TaMnCo2 (Fm-3m), (110) surface, 8.3 Å film by MACE-MPA-0 (machine-learned potential) -> specific surface energy 2.02 J/m2
Pd₂IrLa₃Mg₃ (P6̄2m, no. 189), (101̄0) slab, film thickness 6.5 Å by DFT (r2SCAN) (remark: doubtful: it includes the strain energy of another functional's geometry) -> specific surface energy 0.98 J/m2
pyrite-type SiN₂, (110) slab, film thickness 6.3 Å by PET-OMat-S (machine-learned potential) -> specific surface energy 4.04 J/m2
SnRh₂Y (I4/mmm, no. 139), (100) slab, film thickness 11.1 Å by hybrid DFT (HSE06) (remark: doubtful: it includes the strain energy of another functional's geometry) -> specific surface energy 1.26 J/m2
NiNbHfSi₂ (C2/m, no. 12), (010) slab, film thickness 3.8 Å by DFT (r2SCAN) -> specific surface energy 2.45 J/m2
ordered GeSe₀.₅Te₀.₅ (Cm, no. 8), (010) slab, film thickness 10.1 Å by LAK (remark: doubtful: it includes the strain energy of another functional's geometry) -> specific surface energy 0.26 J/m2
L12-ordered Cu₃Ag, (111) slab, film thickness 6.4 Å by EAM (force field) -> specific surface energy 1.27 J/m2
HfTa4Nb5 (P4/mmm), (101) surface, 6.4 Å film by DFT (r2SCAN) -> specific surface energy 2.50 J/m2
Zr2BN (Cmcm), (100) surface, 8.3 Å film by DFT (r2SCAN) -> specific surface energy 2.72 J/m2
Au₄HfSc (C2/m, no. 12), (010) slab, film thickness 3.5 Å by DFT (r2SCAN) -> specific surface energy 1.63 J/m2
Zn₄Cu₅Ag (P4/mmm, no. 123), (110) slab, film thickness 6.2 Å by DFT (r2SCAN) (remark: doubtful: the cells may differ in a second way, such as a distortion that only some of them made, so their differences needn't come from the stated change) -> specific surface energy 1.26 J/m2
RuCoCu2 (P4/mmm), (110) surface, 7.1 Å film by hybrid DFT (HSE06) (remark: doubtful: it includes the strain energy of another functional's geometry) -> specific surface energy 1.63 J/m2
Zn₂Ag₂TeO₆ (C2/m, no. 12), (010) slab, film thickness 4.6 Å by DFT (PBEsol) -> specific surface energy 0.63 J/m2
Sc3Zr (P-6m2), (11-20) surface, 9.8 Å film by r2SCAN+SOC (remark: doubtful: it includes the strain energy of another functional's geometry) -> specific surface energy 1.39 J/m2
AlInBP₃ (Imm2, no. 44), (010) slab, film thickness 3.7 Å by DFT (r2SCAN) -> specific surface energy 0.61 J/m2
VMg₅O₆ (C2/m, no. 12), (010) slab, film thickness 13.4 Å by r2SCAN+D3(BJ)-ATM (remark: doubtful: it includes the strain energy of another functional's geometry) -> specific surface energy 2.56 J/m2
CdPb₄S₃Se₂ (R3m, no. 160), (112̄0) slab, film thickness 4.2 Å by DFT (LDA) (remark: doubtful: it includes the strain energy of another functional's geometry) -> specific surface energy 0.32 J/m2
Ta₃Ge₂ (P4/mbm, no. 127), (100) slab, film thickness 3.4 Å by optPBE-vdW (remark: doubtful: it includes the strain energy of another functional's geometry) -> specific surface energy 2.23 J/m2
MgNi2In4 (R-3m), (10-11) surface, 3.7 Å film by DFT (LDA) (remark: doubtful: it includes the strain energy of another functional's geometry) -> specific surface energy 0.97 J/m2
Bi₂Pd₄Ca (P4₂/mnm, no. 136), (100) slab, film thickness 8.0 Å by MACE-MPA-0 (machine-learned potential) -> specific surface energy 0.69 J/m2
PoGa2Se4 (I4/m), (100) surface, 3.8 Å film by hybrid DFT (HSE06) (remark: doubtful: it includes the strain energy of another functional's geometry) -> specific surface energy 0.42 J/m2
Ir₂TaZr (P4/mmm, no. 123), (110) slab, film thickness 6.3 Å by hybrid DFT (HSE06) (remark: doubtful: it includes the strain energy of another functional's geometry) -> specific surface energy 2.42 J/m2
RhRu (P3̄m1, no. 164), (101̄0) slab, film thickness 9.3 Å by DFT (r2SCAN) -> specific surface energy 2.82 J/m2
Cu₄Pt₃ (I4/mmm, no. 139), (100) slab, film thickness 4.1 Å by DFT (r2SCAN) -> specific surface energy 1.99 J/m2